Computed values

Si–Si bond cleavage by aqueous NH₂O⁻ at the (111)-like SiF-Si corner site of the H-terminated Si10 cage cluster, associative pathway, 3 additional explicit waters, etchant concentration 1 mol/L by B3LYP-D4/C-PCM (remark: this method missed its lab check) => Gibbs energy rise at 25 °C (between the two points that set ωB97M-V's barrier) 50.4 kJ/mol
oxidation in aqueous solution of the Si-Si bond in Si(OH)F-Si on an edge of a ten-silicon-atom cage capped with H, mimicking a (100) face, by CH3C(O)OOH together with HF, stepwise oxidation mechanism, with 3 additional explicit waters, etchant as a preformed complex at 1 M by B3LYP-D4/C-PCM (remark: this method missed its lab check) => Gibbs energy rise at 25 °C (between the two points that set ωB97M-V's barrier) 48.8 kJ/mol
HF₂⁻-mediated Si–Si scission of SiH₃-SiH₃ (a cluster representing silicon) in aqueous medium, 1 further explicit water, etchant at 1 mol/L, associative path by B3LYP-D4/C-PCM (remark: this method missed its lab check; with so few waters the barrier may be far off) => Gibbs energy rise at 25 °C (between the two points that set ωB97M-V's barrier) 109.4 kJ/mol
acidic Al–N hydrolysis (cluster: AlCl₂(H₂O)-NH₂, model for: AlN, etchant: aq. H₃O⁺), hydrolysis in 1 M etchant with 3 extra explicit solvent waters by B3LYP-D4/C-PCM (remark: this method missed its lab check; the metal has fewer neighbors than in many solids, so may react far more easily than its film; the metal may hold too few waters; ωB97M-V's barriers on metals are below measured ones) => Gibbs energy rise at 25 °C (between the two points that set ωB97M-V's barrier) 57.2 kJ/mol